Simulation summary

Ga₂Cu₃CdAg₂S₈ (P1), at p = 8 GPa by DFT (r2SCAN) => calculated band gap 0.00 eV
ordered ZnIn₁.₅Al₀.₅O₄ (R3̄m) by DFT (LDA) (remark: doubtful: it includes the strain energy of another functional's geometry) => formation energy -2.05 eV per atom
C₂N₂S₂Se (Pnma), at p = 1.5 GPa by r2SCAN+D3(BJ) => hole mass (harmonic mean over directions) 1.846 m_e
C6H8N2O2 (P21/c), at 6 GPa by r2SCAN+D3(BJ) (remark: without LO-TO splitting) => highest zone-center phonon 3232 cm⁻¹